Relaxed structures from a DFT study of Ni on In's site in InAlP2 (P-4m2)

They can include metastable forms and reference structures, such as a clean host or a free molecule. Learned potentials proposed many of the starting structures, and made any amorphous part.

A periodic cell (Al24In23NiP48, charge +2, atomic moments summing to 0.8 μB), relaxed in r2SCAN with forces of up to 0.10 eV/Å left:
96
Lattice="0 8.0328 11.3876 8.0328 -12.0491 0 8.0328 12.0491 0" pbc="T T T"
In 8.043 -8.133 0.001
In 4.021 -4.019 0.001
In 12.05 -4.014 0.006
Ni 0.015 -0.004 0.02
In 12.151 0 0.001
In 4.02 4.023 0.008
In 12.058 4.022 0.009
In 8.037 4.057 0
P 8.035 -10.303 1.444
P 8.01 10.294 1.434
P 8.036 -6.09 1.538
P 4.003 -1.999 1.539
P 8.032 -2.016 1.539
P 12.057 -2.001 1.547
P 4.01 2.005 1.546
P 12.064 2.004 1.55
P 8.035 6.099 1.549
P 8.038 2.036 1.561
P 4.022 6.028 1.555
P 12.05 6.028 1.558
Al 6.028 -6.047 2.836
Al 10.042 -6.043 2.833
Al 6.023 -2.003 2.834
Al 10.037 -2.002 2.836
Al 14.065 1.944 2.834
Al 2.012 1.953 2.834
Al 6.025 6.055 2.846
Al 10.042 6.05 2.848
Al 6.023 10.09 2.834
Al 10.033 10.099 2.823
Al 6.021 2.021 2.854
Al 10.05 2.017 2.853
P 6.019 -4.023 4.117
P 10.053 -4.023 4.117
P 6.019 0 4.141
P 10.05 0.001 4.144
P 1.993 3.987 4.117
P 6.022 4.044 4.149
P 14.078 3.979 4.114
P 6.047 8.068 4.129
P 10.018 8.077 4.121
P 2.015 -0.009 4.193
P 14.05 -0.012 4.194
P 10.052 4.038 4.153
In 8.037 -4.011 5.654
In 4.053 -0.008 5.739
In 8.036 0.023 5.674
In 12.023 0 5.732
In 3.998 4.018 5.694
In 8.037 4.028 5.697
In 12.074 4.008 5.695
In 8.034 8.039 5.701
In 4.021 8.054 5.676
In 12.051 8.05 5.673
In 8.03 12.043 5.734
In 8.033 16.042 5.676
P 8.036 -6.021 7.206
P 8.044 -2.008 7.212
P 8.035 2.009 7.245
P 4.018 2.017 7.262
P 12.051 2.015 7.271
P 8.034 6.035 7.259
P 3.982 6.056 7.258
P 12.086 6.053 7.259
P 3.992 10.021 7.285
P 8.04 10.024 7.276
P 12.093 10.005 7.295
P 8.038 14.068 7.261
Al 6.033 2.011 8.547
Al 6.007 6.028 8.543
Al 10.056 6.029 8.546
Al 6.103 -2.013 8.573
Al 9.998 -2.008 8.56
Al 10.034 2.015 8.551
Al 1.956 6.041 8.556
Al 14.117 6.031 8.554
Al 6.015 10.045 8.558
Al 10.059 10.042 8.565
Al 6.031 14.06 8.553
Al 10.04 14.063 8.556
P 6.036 -0.009 9.849
P 10.042 -0.008 9.847
P 2.009 4.037 9.845
P 6.024 4.018 9.837
P 10.049 4.021 9.842
P 14.06 4.033 9.843
P 5.975 8.035 9.847
P 6.023 12.056 9.848
P 10.053 12.056 9.849
P 10.098 8.032 9.855
P 1.726 8.045 9.952
P 14.349 8.023 9.972
In 8.034 3.988 11.38
In 3.92 8.039 11.384
In 8.032 8.044 11.384
In 8.035 16.169 11.379

A periodic cell (Al12In11NiP24, charge +2, net moment 1 μB), relaxed in HSE06:
48
Lattice="-4.0164 -8.0328 -5.6938 4.0164 -8.0328 5.6938 -8.0328 4.0164 5.6938" pbc="T T T"
Ni -4.011 -8.035 -5.676
Al -6.047 -6.072 -2.834
P -2.05 -4.046 -1.551
P -1.996 -12.021 -1.537
P -6.021 -8.033 -1.516
P -2.003 -8.036 -1.486
P -6.078 -4.05 -1.548
In -3.999 -12.031 0.023
In -8.109 -4.031 0.034
In -4.054 -4.033 0.023
In -4.026 -8.046 0.057
P -0.002 -14.291 1.458
P -8.04 -2.007 1.534
P -4.009 -2.013 1.546
P 0.006 -1.774 1.457
P -4.012 -10.062 1.609
P 0.039 -10.074 1.595
P -8.031 -6.032 1.561
P -3.986 -6.025 1.576
P 0.064 -5.989 1.585
Al -6.028 -2.017 2.843
Al -1.988 -10.059 2.878
Al -6.054 -10.029 2.864
Al -10.013 -5.967 2.858
Al -6 -6.013 2.854
Al -1.963 -5.997 2.86
Al -10.023 -2.068 2.852
Al -2.016 -1.958 2.851
P -5.975 -8.033 4.15
P -1.888 -8.025 4.134
P -6.009 -4.011 4.145
P -1.954 -3.979 4.128
P -6.031 0.001 4.133
P -6.301 -12.057 4.238
P 2.283 -8.031 4.244
In -7.987 -8.07 5.664
In -3.936 -8.044 5.672
In -7.994 -4.017 5.709
In -3.984 -3.998 5.663
In -8.037 0.041 5.654
In -4.031 0.017 5.691
In 0.101 -8.021 5.754
P -4.003 -6.025 7.196
P -3.988 -1.995 7.219
P -0.013 -6 7.27
Al -5.948 -6.06 8.549
Al -2.065 -6.036 8.542
Al -5.931 -1.97 8.555

A periodic cell (Al12In11NiP24, charge +1, net moment 2 μB), relaxed in HSE06:
48
Lattice="-4.0164 -8.0328 -5.6938 4.0164 -8.0328 5.6938 -8.0328 4.0164 5.6938" pbc="T T T"
Al -6.042 -6.075 -2.866
P -2.018 -12.026 -1.571
P -6.052 -4.053 -1.575
P -2.048 -4.042 -1.574
P -6.041 -8.032 -1.523
P -2.011 -8.033 -1.51
In -4.013 -12.042 0.002
In -4.034 -8.044 0.032
In -8.081 -4.031 -0.008
In -4.05 -4.023 0
P -0.006 -14.3 1.447
P -0.01 -1.768 1.447
P -8.033 -6.027 1.55
P -8.031 -2.016 1.531
P -4.025 -2.007 1.537
P -4.028 -10.062 1.576
P 0.018 -10.079 1.565
P -4.007 -6.022 1.555
P 0.026 -5.984 1.56
Al -10.036 -5.968 2.826
Al -6.018 -6.022 2.846
Al -10.035 -2.064 2.822
Al -6.031 -2.015 2.842
Al -2.021 -1.954 2.828
Al -6.047 -10.058 2.872
Al -2.009 -10.059 2.852
Al -1.995 -6.01 2.85
P -6.004 -8.04 4.142
P -1.953 -8.034 4.131
P -6.014 -4.017 4.144
P -1.979 -3.981 4.111
P -6.028 0.008 4.129
P -6.194 -12.053 4.246
P 2.16 -8.036 4.24
In -8.045 0.059 5.641
In -8.022 -8.09 5.65
In -3.979 -8.037 5.683
In 0.049 -8.021 5.712
In -8.011 -4.017 5.696
In -3.993 -4 5.672
In -4.039 0.001 5.704
P -4.013 -6.018 7.216
P -4.008 -2.007 7.241
P -0.024 -6.008 7.252
Al -5.986 -6.029 8.552
Al -2.047 -6.005 8.554
Al -5.982 -2.009 8.558
Ni -4.024 -4.019 11.336

A periodic cell (Al12In11NiP24, net moment 3 μB), relaxed in HSE06 with forces of up to 0.15 eV/Å left:
48
Lattice="-4.0164 -8.0328 -5.6938 4.0164 -8.0328 5.6938 -8.0328 4.0164 5.6938" pbc="T T T"
Al -6.018 -6.052 -2.886
P -2.01 -12.028 -1.567
P -6.03 -8.037 -1.555
P -6.052 -4.04 -1.57
P -2.031 -4.039 -1.574
P -2.012 -8.037 -1.545
In -4.006 -12.045 0.003
In -4.027 -8.05 0.011
In 0.003 -8.035 0.005
In -8.099 -4.028 -0.03
In -4.037 -4.022 -0.012
In -0.011 -3.981 -0.016
Ni -0.005 -0.002 0.012
P -0.014 -14.22 1.419
P -0.005 -1.847 1.417
P -8.031 -6.019 1.54
P -4.008 -6.028 1.545
P -8.037 -2.024 1.53
P -4.019 -2.009 1.534
P -4.033 -10.055 1.579
P 0.019 -10.057 1.568
P 0.031 -6.008 1.559
Al -10.06 -5.996 2.805
Al -6.019 -6.023 2.843
Al -1.989 -6.019 2.843
Al -10.068 -2.042 2.801
Al -6.03 -2.013 2.834
Al -1.99 -1.982 2.803
Al -6.054 -10.064 2.891
Al -2.003 -10.046 2.853
P -6.01 -8.029 4.146
P -1.961 -8.028 4.147
P -6.026 -4.015 4.142
P -1.983 -3.995 4.119
P -6.034 -0.005 4.134
P -6.227 -12.053 4.263
P 2.196 -8.03 4.268
In -8.024 -8.067 5.686
In -3.989 -8.037 5.691
In 0.068 -8.019 5.7
In -4 -4.004 5.677
In -4.025 0.005 5.687
P -4.015 -6.02 7.226
P -4.008 -2.002 7.236
P -0.027 -6.01 7.259
Al -5.992 -6.005 8.575
Al -2.048 -6 8.575
Al -5.984 -2.024 8.577

A periodic cell (Al12In11NiP24, charge -1, net moment 2 μB), relaxed in HSE06 with forces of up to 0.13 eV/Å left:
48
Lattice="-4.0164 -8.0328 -5.6938 4.0164 -8.0328 5.6938 -8.0328 4.0164 5.6938" pbc="T T T"
Al -2.055 -10.023 -2.891
Al -6 -6.025 -2.855
Al -2.049 -6.033 -2.857
P -2.002 -12.043 -1.565
P -2.017 -4.02 -1.552
P -6.029 -8.031 -1.544
P -2.016 -8.039 -1.536
P -6.06 -4.018 -1.541
In 0.004 -12.107 0.026
In -4.027 -8.043 0.016
In 0.001 -8.031 0.007
In -8.136 -4.023 -0.043
In -4.032 -4.013 -0.002
In -0.006 -3.933 0.024
P 0 -1.821 1.422
P -0.013 -14.175 1.51
P -8.048 -6.022 1.532
P 0.027 -6.003 1.546
P -8.055 -2.024 1.537
P -4.019 -2.002 1.543
P -4.022 -10.061 1.563
P 0.014 -10.051 1.557
P -4.015 -6.027 1.557
Al -6.04 -6.045 2.841
Al -1.983 -6.023 2.841
Al -6.038 -2.013 2.834
Al -1.961 -1.975 2.792
Al -6.047 -10.104 2.872
Al -2 -10.044 2.852
Al 2.034 -6.072 2.884
P -6.023 -8.061 4.14
P -1.962 -8.029 4.148
P -6.026 -4.029 4.133
P -1.982 -3.994 4.112
P -6.043 -0.005 4.134
P -6.207 -12.087 4.205
P 2.192 -8.053 4.229
Ni -8.018 -11.964 5.703
In -3.997 -8.048 5.679
In 0.102 -8.029 5.669
In -3.997 -4.014 5.665
In 0.016 -4.03 5.69
In -4.031 -0.003 5.684
P -4.014 -6.03 7.21
P 0.002 -6.027 7.249
P -4.018 -2.016 7.225
Al -2.023 -6.007 8.547
Al -5.998 -5.996 8.568

A periodic cell (Al12In11NiP24, charge -2, net moment 1 μB), relaxed in HSE06:
48
Lattice="-4.0164 -8.0328 -5.6938 4.0164 -8.0328 5.6938 -8.0328 4.0164 5.6938" pbc="T T T"
Al -2.081 -10.039 -2.89
Al -5.949 -6.033 -2.902
Al -2.073 -6.019 -2.893
P -1.991 -12.059 -1.567
P -6.031 -8.033 -1.555
P -2.007 -8.029 -1.559
P -6.026 -4.028 -1.556
P -1.999 -4.007 -1.562
In -8.114 -4.016 -0.067
In 0 -12.157 0.048
In -3.989 -12.07 -0.002
In -4.017 -8.039 -0.009
In -0.013 -8.034 0.01
In -4.009 -4 -0.012
In -0.015 -3.907 0.055
P 0.011 -14.253 1.446
P 0.011 -10.066 1.537
P -4.017 -10.046 1.547
P -8.054 -6.008 1.539
P -4.022 -6.023 1.547
P 0.012 -6.002 1.542
P -8.043 -2.024 1.54
P -0.009 -1.811 1.456
P -4.012 -1.996 1.55
Al -1.996 -10.048 2.842
Al -6.046 -6.034 2.844
Al -1.996 -6.032 2.844
Al -6.032 -1.99 2.84
Al -1.944 -2.002 2.801
Al -6.028 -10.113 2.883
Al 2.009 -9.975 2.89
Al 2.013 -6.098 2.894
P -6.035 -8.05 4.137
P -6.03 -4.012 4.143
P -1.996 -4.015 4.137
P -6.049 0.022 4.145
P -6.184 -12.044 4.231
P -1.996 -8.037 4.153
P 2.167 -8.04 4.239
In -4.02 -8.036 5.695
In 0.094 -8.03 5.651
In -4.007 -4.015 5.695
In -4.028 0.007 5.689
P -4.014 -6.023 7.243
P 0.01 -6.04 7.248
P -4.019 -2.005 7.24
Al -2.002 -5.951 8.576
Ni -4.015 -4.022 11.367

A periodic cell (Al12In11NiP24, charge -3), relaxed in HSE06 with forces of up to 0.11 eV/Å left:
48
Lattice="-4.0164 -8.0328 -5.6938 4.0164 -8.0328 5.6938 -8.0328 4.0164 5.6938" pbc="T T T"
Al -2.116 -10.035 -2.918
Al -5.919 -6.007 -2.933
Al -2.115 -5.997 -2.926
P -1.979 -12.046 -1.568
P -6.027 -8.014 -1.574
P -2.017 -8.015 -1.584
P -6.03 -4.009 -1.562
P -1.984 -3.987 -1.571
In -8.161 -4.002 -0.111
In -3.982 -12.063 -0.008
In -4.019 -8.034 -0.019
In -0.026 -8.018 -0.005
In -4.002 -3.976 -0.028
In -0.006 -12.147 0.083
In -0.013 -3.882 0.079
P 0 -14.296 1.378
P -0.001 -1.737 1.383
P -8.066 -5.988 1.526
P -4.025 -6.006 1.536
P 0.01 -6.006 1.545
P -8.056 -2.022 1.535
P -4.001 -1.971 1.541
P -4.026 -10.04 1.551
P 0.017 -10.024 1.55
Al -1.996 -10.027 2.841
Al -6.057 -6.028 2.832
Al -1.998 -6.025 2.842
Al -6.033 -1.973 2.823
Al -1.905 -1.982 2.765
Al -6.042 -10.133 2.915
Al 2.015 -9.918 2.93
Al 2.009 -6.111 2.927
P -6.053 -8.038 4.137
P -6.03 -4.001 4.13
P -1.998 -3.998 4.127
P -6.055 0.034 4.136
P -1.999 -8.021 4.162
P -6.295 -12.045 4.286
P 2.281 -8.012 4.309
In 0.141 -8.004 5.619
Ni -8.021 -12.039 5.692
In -4.032 -8.023 5.699
In -4.005 -4 5.697
In -4.027 0.016 5.679
P -4.021 -6.009 7.249
P 0.013 -6.027 7.25
P -4.025 -1.99 7.249
Al -2.005 -5.914 8.592

A periodic cell (Al12In11NiP24, charge +3), relaxed in HSE06:
48
Lattice="-4.0164 -8.0328 -5.6938 4.0164 -8.0328 5.6938 -8.0328 4.0164 5.6938" pbc="T T T"
P -4.044 -9.055 -3.846
P -4.044 -6.926 -3.822
Al -6.178 -6.106 -2.776
P -2.064 -11.988 -1.609
P -6.105 -4.06 -1.568
P -2.119 -4.085 -1.635
P -6.114 -8.022 -1.401
P -1.956 -8.023 -1.351
In -8.205 -4.034 -0.064
In -4.02 -12.02 0.023
In -4.09 -4.051 0.001
In -4.055 -8.046 0.088
P -8.053 -5.976 1.545
P -8.039 -2.041 1.483
P -4.02 -2.004 1.481
P -4.037 -10.068 1.61
P -3.996 -6.014 1.565
P 0.062 -5.992 1.642
P 0.041 -10.091 1.652
Al -6.097 -10.057 2.811
Al -6.008 -5.99 2.816
Al -6.023 -2.039 2.781
Al -2.028 -10.063 2.874
Al -2.001 -6.005 2.863
Al -9.96 -5.873 2.899
Al -9.949 -2.142 2.868
Al -2.142 -1.901 2.899
P -6.354 -12.091 4.113
P -5.95 -8.042 4.081
P -1.885 -8.036 4.118
P -6.031 -4.006 4.129
P -1.938 -3.957 4.083
P -6.017 -0.002 4.07
P 2.341 -8.066 4.165
In -7.999 -7.635 5.401
In -8.068 -0.424 5.387
In -3.929 -8.07 5.638
In -3.98 -3.999 5.596
In 0.168 -8.034 5.653
In -7.936 -4.024 5.802
In -4.124 0.034 5.757
P -4.006 -6.039 7.102
P -0.031 -6.034 7.204
P -4.013 -2.019 7.171
Al -2.088 -6.041 8.449
Al -5.891 -6.06 8.505
Al -5.897 -1.997 8.543
Ni -3.989 -3.967 11.261

A periodic cell (Al12In11NiP24, charge +3, net moment 2 μB), relaxed in HSE06 with forces of up to 0.12 eV/Å left:
48
Lattice="-4.0164 -8.0328 -5.6938 4.0164 -8.0328 5.6938 -8.0328 4.0164 5.6938" pbc="T T T"
Al -6.042 -6.072 -2.848
P -1.993 -12.015 -1.554
P -6.105 -4.053 -1.558
P -2.052 -4.052 -1.567
P -6.051 -8.038 -1.53
P -1.996 -8.037 -1.504
In -4.033 -8.048 -0.015
In -8.134 -4.031 0.029
In -4.066 -4.034 -0.033
Ni -0.01 -0.003 0.012
P -0.014 -14.3 1.442
P -0.005 -1.764 1.44
P -8.047 -6.03 1.544
P -8.056 -2.012 1.521
P -4.028 -10.067 1.635
P 0.035 -10.08 1.587
P -4.002 -6.037 1.591
P 0.062 -5.985 1.574
P -4.025 -2.011 1.55
Al -10.022 -5.965 2.84
Al -1.952 -6.003 2.845
Al -10.034 -2.07 2.834
Al -6.061 -2.022 2.836
Al -2.013 -1.959 2.83
Al -1.974 -10.056 2.874
Al -6.1 -10.027 2.864
Al -6.039 -6.017 2.852
P -5.99 -8.033 4.141
P -1.91 -8.021 4.133
P -6.032 -4.013 4.133
P -1.984 -3.98 4.112
P -6.049 -0.005 4.121
P -6.333 -12.06 4.236
P 2.293 -8.031 4.227
In -8.051 0.039 5.646
In -7.997 -8.07 5.66
In -3.958 -8.049 5.668
In 0.107 -8.02 5.695
In -8.004 -4.02 5.711
In -4.011 -4.002 5.653
In 0.007 -3.998 5.65
In -4.059 0.018 5.684
P -4.019 -6.029 7.176
P -4.005 -1.996 7.197
P -0.033 -5.99 7.284
Al -5.954 -6.067 8.534
Al -2.105 -6.043 8.538
Al -5.937 -1.965 8.539

A periodic cell (Al12In11NiP24, charge +1), relaxed in HSE06:
48
Lattice="-4.0164 -8.0328 -5.6938 4.0164 -8.0328 5.6938 -8.0328 4.0164 5.6938" pbc="T T T"
P -4.016 -6.323 -4.179
Al -1.995 -9.978 -2.82
Al -6.033 -6.064 -2.81
Al -1.997 -6.076 -2.816
P -1.982 -12.033 -1.542
P -6.027 -8.027 -1.487
P -1.996 -8.033 -1.464
P -6.097 -4.04 -1.523
P -2.041 -4.033 -1.536
In -3.979 -12.046 0.022
Ni -12.029 -3.997 0.016
In -8.194 -4.024 -0.002
In -4.057 -4.019 0.028
In -0.007 -3.885 0.004
In -4.021 -8.048 0.07
P -8.051 -2.014 1.531
P 0.005 -1.692 1.494
P -4.005 -10.071 1.613
P 0.045 -10.104 1.577
P -8.047 -6.013 1.555
P -3.991 -6.022 1.585
P 0.065 -5.964 1.566
P -4.002 -1.997 1.556
Al -6.066 -10.046 2.846
Al -6.038 -2.008 2.837
Al -1.973 -10.061 2.879
Al -6.02 -6.019 2.852
Al -1.953 -6.011 2.857
Al -2.001 -1.947 2.866
P -5.993 -8.046 4.144
P -1.863 -8.032 4.15
P -6.025 -4.01 4.141
P -1.94 -3.987 4.123
P -6.056 0.011 4.131
P -6.354 -12.068 4.185
P 2.353 -8.041 4.209
In -3.985 -4.001 5.639
In -7.988 -8.157 5.699
In -3.938 -8.06 5.651
In 0.185 -8.028 5.717
In -7.994 -4.019 5.735
In -4.056 0.031 5.689
P -4.005 -6.035 7.161
P -3.996 -1.996 7.19
P 0.005 -6.017 7.266
Al -5.942 -6.053 8.538
Al -2.063 -6.033 8.511
Al -5.932 -1.989 8.544

A periodic cell (Al12In11NiP24, charge +1), relaxed in HSE06:
48
Lattice="-4.0164 -8.0328 -5.6938 4.0164 -8.0328 5.6938 -8.0328 4.0164 5.6938" pbc="T T T"
P -4.028 -6.205 -4.124
Al -2.008 -9.99 -2.835
Al -1.999 -6.057 -2.801
Al -6.047 -6.045 -2.797
P -1.986 -12.041 -1.548
P -6.027 -8.028 -1.502
P -1.997 -8.036 -1.477
P -6.091 -4.029 -1.515
P -2.032 -4.023 -1.526
In -3.985 -12.046 0.016
In -8.164 -4.025 0.015
In -4.05 -4.021 0.033
In 0.003 -3.917 0.005
In -4.023 -8.042 0.058
P -8.06 -2.01 1.542
P 0.011 -1.746 1.466
P -4.002 -10.067 1.599
P 0.042 -10.087 1.592
P -8.049 -6.023 1.557
P -3.995 -6.025 1.586
P 0.062 -5.985 1.572
P -4.004 -2.003 1.561
Al -6.055 -10.065 2.844
Al -6.038 -2.016 2.837
Al -1.984 -1.95 2.842
Al -1.982 -10.059 2.878
Al -6.022 -6.028 2.852
Al -1.958 -6.004 2.856
P -5.994 -8.06 4.135
P -1.887 -8.029 4.14
P -6.019 -4.019 4.137
P -1.948 -3.981 4.121
P -6.047 -0.001 4.128
P -6.277 -12.094 4.164
P 2.293 -8.053 4.21
In -3.984 -4.006 5.647
Ni -7.991 -11.958 5.717
In -7.992 -8.109 5.691
In -3.949 -8.062 5.653
In 0.15 -8.037 5.718
In -7.994 -4.024 5.723
In -4.047 0.019 5.689
P -4.003 -6.041 7.169
P -3.997 -2.003 7.2
P 0.01 -6.021 7.256
Al -5.944 -6.048 8.547
Al -2.049 -6.05 8.506
Al -5.939 -2.008 8.553

A periodic cell (Al12In11NiP24, net moment 1 μB), relaxed in HSE06:
48
Lattice="-4.0164 -8.0328 -5.6938 4.0164 -8.0328 5.6938 -8.0328 4.0164 5.6938" pbc="T T T"
Al -1.995 -6.05 -2.828
Al -6.046 -6.045 -2.834
P -2.013 -12.05 -1.58
P -2.029 -4.013 -1.553
P -6.044 -8.029 -1.519
P -2.002 -8.036 -1.507
P -6.06 -4.03 -1.544
Ni -0.016 -15.977 -0.021
In -4.001 -12.054 0.001
In -4.029 -8.047 0.028
In -8.136 -4.027 -0.041
In -4.042 -4.012 0.006
P 0.005 -1.755 1.45
P 0.015 -10.09 1.55
P -8.042 -6.015 1.545
P 0.023 -5.978 1.54
P -8.042 -2.025 1.535
P -4.011 -1.996 1.542
P -0.001 -14.224 1.558
P -4.027 -10.064 1.571
P -4.017 -6.024 1.554
Al -2.005 -10.058 2.849
Al -10.054 -5.982 2.827
Al -6.033 -6.038 2.847
Al -1.993 -6.017 2.839
Al -6.031 -2.013 2.831
Al -1.988 -1.955 2.818
Al -6.05 -10.108 2.871
P -6.013 -8.067 4.134
P -1.962 -8.034 4.13
P -6.021 -4.022 4.136
P -1.974 -3.989 4.109
P -6.036 0.006 4.125
P -6.217 -12.089 4.22
P 2.179 -8.059 4.207
In -8.028 -8.116 5.665
In -3.988 -8.05 5.677
In 0.091 -8.036 5.658
In -8.012 -4.021 5.705
In -3.994 -4.011 5.665
In -4.047 0.002 5.705
In -8.035 0.106 5.673
P -4.01 -6.032 7.202
P -0.006 -6.034 7.234
P -4.015 -2.015 7.227
Al -5.992 -6.011 8.544
Al -2.028 -6.001 8.538
Al -5.997 -2.052 8.555

A periodic cell (Al12In11NiP24, charge +2, net moment 1 μB), relaxed in DD-RSH-CAM:
48
Lattice="-4.0164 -8.0328 -5.6938 4.0164 -8.0328 5.6938 -8.0328 4.0164 5.6938" pbc="T T T"
Ni -4.012 -8.036 -5.615
Al -2.014 -10.025 -2.816
Al -6.023 -6.033 -2.833
Al -2.026 -6.039 -2.818
P -1.985 -12.044 -1.537
P -5.999 -8.03 -1.538
P -2.008 -8.033 -1.516
P -6.058 -4.03 -1.531
P -2.038 -4.02 -1.541
In -3.985 -12.046 0.028
In -4.016 -8.037 0.042
In -8.128 -4.021 -0.042
In -4.04 -4.016 0.035
P 0.001 -14.114 1.55
P -3.992 -10.051 1.591
P 0.028 -10.056 1.587
P -8.033 -6.029 1.581
P -3.986 -6.023 1.578
P 0.045 -6.009 1.584
P -8.043 -2.011 1.569
P -4.002 -2.005 1.568
P 0.006 -1.951 1.556
Al -6.009 -10.053 2.849
Al -5.986 -6.018 2.846
Al -6.009 -2.011 2.841
Al -1.986 -10.056 2.871
Al -1.971 -6.006 2.859
Al -2 -1.998 2.861
P -5.99 -8.04 4.125
P -1.901 -8.031 4.134
P -6.024 -4.013 4.137
P -6.043 0.008 4.12
P -6.218 -12.053 4.163
P 2.188 -8.031 4.172
P -1.959 -4.005 4.15
In -3.951 -8.049 5.63
In -3.997 -4.008 5.636
In -4.021 0.018 5.626
In -7.987 -8.053 5.679
In 0.11 -8.029 5.736
In -8.017 -4.016 5.701
In -8.038 0.025 5.676
P -4.006 -6.035 7.228
P -3.988 -1.986 7.241
P 0.01 -6.017 7.269
Al -2.019 -6.016 8.53
Al -5.988 -6.03 8.563
Al -5.969 -1.998 8.564

A periodic cell (Al12In11NiP24, charge +1, net moment 2 μB), relaxed in DD-RSH-CAM:
48
Lattice="-4.0164 -8.0328 -5.6938 4.0164 -8.0328 5.6938 -8.0328 4.0164 5.6938" pbc="T T T"
Al -2.014 -10.016 -2.844
Al -6.031 -6.05 -2.841
Al -2.022 -6.047 -2.849
P -2.003 -12.048 -1.562
P -6.059 -4.031 -1.556
P -2.043 -4.021 -1.56
P -6.036 -8.033 -1.535
P -2.014 -8.032 -1.532
In -4.003 -12.045 0.002
In -4.026 -8.034 0.018
In -8.083 -4.023 0.024
In -4.043 -4.02 0.02
P -0.012 -14.205 1.524
P -0.007 -1.86 1.527
P 0.008 -10.08 1.555
P -4.011 -10.047 1.565
P -8.045 -6.025 1.564
P -4.013 -6.028 1.567
P 0.023 -5.991 1.554
P -8.048 -2.007 1.55
P -4.017 -2.006 1.558
Al -6.028 -10.051 2.844
Al -6.024 -6.019 2.85
Al -1.991 -6.005 2.842
Al -6.037 -2.006 2.844
Al -2.005 -10.056 2.85
Al -2.005 -1.985 2.852
P -6.113 -12.058 4.141
P -5.998 -8.042 4.125
P -1.961 -8.03 4.114
P 2.072 -8.038 4.131
P -6.027 -4.011 4.134
P -1.985 -4.003 4.132
P -6.036 0.008 4.13
In -8.01 -8.1 5.664
In -3.982 -8.042 5.68
In 0.047 -8.034 5.716
In -8.026 -4.018 5.687
In -4.008 -4.009 5.674
In -4.035 0.011 5.696
In -8.046 0.067 5.668
P -4.011 -6.026 7.218
P 0.002 -6.02 7.246
P -4.004 -2.005 7.229
Al -6.002 -6.039 8.527
Al -2.024 -6.025 8.528
Al -5.987 -2 8.532
Ni -4.025 -4.018 11.335

A periodic cell (Al12In11NiP24, charge -1, net moment 2 μB), relaxed in DD-RSH-CAM:
48
Lattice="-4.0164 -8.0328 -5.6938 4.0164 -8.0328 5.6938 -8.0328 4.0164 5.6938" pbc="T T T"
Al -2.06 -10.045 -2.886
Al -6.012 -6.013 -2.856
Al -2.038 -6.014 -2.855
P -1.991 -12.052 -1.571
P -6.029 -8.031 -1.564
P -2.01 -8.037 -1.57
P -1.994 -4.011 -1.55
P -6.048 -4.011 -1.543
In -3.993 -12.06 -0.004
In 0 -12.094 0.026
In -4.017 -8.042 -0.006
In -0.01 -8.026 0.002
In -8.107 -4.023 -0.037
In -4.016 -4.006 -0.008
In 0.002 -3.952 0.035
P -0.012 -14.114 1.546
P 0.007 -10.048 1.544
P -8.048 -6.024 1.548
P -4.013 -6.025 1.547
P -8.046 -2.022 1.548
P -0.003 -1.877 1.464
P -4.021 -10.047 1.56
P 0.014 -6.009 1.553
P -4.008 -2.001 1.553
Al -2 -10.043 2.844
Al -6.033 -6.037 2.837
Al -1.995 -6.028 2.844
Al -6.029 -2.012 2.833
Al -1.959 -2.001 2.808
Al -6.032 -10.092 2.872
Al 2.011 -10.014 2.87
Al 2.018 -6.071 2.878
P -6.034 -8.047 4.132
P -1.991 -8.036 4.145
P -6.032 -4.024 4.131
P -1.995 -4.01 4.128
P -6.041 -0.009 4.131
P -6.137 -12.082 4.169
P 2.136 -8.05 4.193
Ni -8.012 -11.97 5.704
In -4.016 -8.041 5.689
In 0.076 -8.038 5.657
In -4.01 -4.022 5.684
In -4.027 -0.005 5.686
P -4.021 -6.032 7.24
P 0.001 -6.04 7.24
P -4.016 -2.014 7.243
Al -2.01 -6.015 8.543

A periodic cell (Al12In11NiP24, charge -2, net moment 1 μB), relaxed in DD-RSH-CAM:
48
Lattice="-4.0164 -8.0328 -5.6938 4.0164 -8.0328 5.6938 -8.0328 4.0164 5.6938" pbc="T T T"
Al -2.074 -10.049 -2.881
Al -5.956 -6.019 -2.893
Al -2.07 -6.009 -2.885
P -1.991 -12.065 -1.571
P -6.026 -8.032 -1.569
P -2.006 -8.028 -1.571
P -6.025 -4.019 -1.552
P -1.996 -3.999 -1.569
In -8.114 -4.014 -0.062
In -3.988 -12.071 0.001
In -0.003 -12.149 0.047
In -4.014 -8.035 -0.014
In -0.018 -8.033 0.01
In -4.004 -3.999 -0.01
In -0.017 -3.915 0.054
P 0.008 -14.215 1.48
P 0.006 -10.068 1.54
P -4.015 -10.04 1.549
P -8.052 -6.009 1.544
P 0.009 -5.999 1.543
P -8.042 -2.023 1.55
P -0.003 -1.85 1.489
P -4.023 -6.023 1.555
P -4.013 -1.994 1.556
Al -1.997 -10.045 2.842
Al -6.046 -6.034 2.845
Al -1.996 -6.034 2.843
Al -6.031 -1.992 2.843
Al -1.947 -2.013 2.807
Al -6.024 -10.111 2.875
Al 2.004 -9.974 2.881
Al 2.006 -6.095 2.886
P -6.038 -8.052 4.128
P -2.001 -8.036 4.15
P -6.033 -4.014 4.14
P -1.998 -4.021 4.138
P -6.05 0.02 4.139
P -6.162 -12.048 4.204
P 2.15 -8.038 4.21
In 0.094 -8.033 5.646
In -4.026 -8.037 5.695
In -4.01 -4.017 5.7
In -4.023 0.006 5.684
P 0.012 -6.048 7.249
P -4.02 -2.002 7.245
P -4.013 -6.027 7.252
Al -1.995 -5.957 8.569
Ni -4.013 -4.024 11.361
